Pa2SnO6 (space group P-1) by r2SCAN+rVV10 -> net moment 0.00 μB per atom
Ta2AlC (space group R-3m) by r2SCAN meta-GGA -> net moment 0.00 μB per atom
tristrontium tungstate (space group P2_1/c) by r2SCANh -> net moment 0.00 μB per atom
GeSi4Cl2 (space group P-3m1) by r2SCAN+D4 -> net moment 0.00 μB per atom
PbHg2S2O6F8 (space group P-3) by HSE06+D3 -> net moment 0.00 μB per atom
KIr2Ge2 (space group I4/mmm) by r2SCAN meta-GGA -> net moment 0.00 μB per atom
AgGa2Te4 (space group R-3m) by r2SCAN+rVV10 -> net moment 0.00 μB per atom
Li2PbW2TeO12 (space group P2/c) by r2SCAN+U -> net moment 0.00 μB per atom
MoSiO5 (space group P4/n) by r2SCAN+U+rVV10 -> net moment 0.00 μB per atom
CdSnAs4 (space group Pnma) by r2SCAN+rVV10 -> net moment 0.00 μB per atom
Nb5Ge3 (space group P4mm) by r2SCAN meta-GGA (remark: the magnetic order is undecided) -> net moment 0.03 μB per atom
BeGaAlSbAsTe (space group P3m1) by r2SCAN+rVV10 -> net moment 0.00 μB per atom
KZr10O2N9 (space group R-3m) by r2SCAN meta-GGA -> net moment 0.00 μB per atom
Ba6Mg19In4 (space group C2/m) by r2SCAN meta-GGA -> net moment 0.03 μB per atom
graphitic zinc oxide by r2SCAN meta-GGA -> net moment 0.00 μB per atom [observed: ZnO (P63mc): saturation moment per atom = 0.0045 μB (298 K, defect-induced magnetism, 480 nm thick film, maximum versus thickness; bulk is diamagnetic, SQUID magnetometry)]
Be6BCl3F12 (space group R-3m) by r2SCAN meta-GGA -> net moment 0.00 μB per atom